DFT results

optB88-vdW//r2SCAN+rVV10 run on amorphous SiO2 with 4.1 OH per nm², reaction O-H* + RuO4 → O-RuO3(OH)* at a full inhibitor layer of (dimethylamino)trimethylsilane (bound by SiMe3(NMe2) + H* → SiC3H9* + C2H7N; 2.8 per nm²), 1.45 nm² cell (remark: not checked against measurements; one patch of a glass that a learned potential made; the slab has a lower form) finished: transition-state energy (relative to the separated reactants) = 1.47 eV, activation barrier (from the adsorbed state) = 1.90 eV, shift of the transition-state energy by the inhibitor (inhibited less uninhibited surface, each at its best site) = 0.94 eV, reaction energy (from the separated reactants to the adsorbed products) = 1.28 eV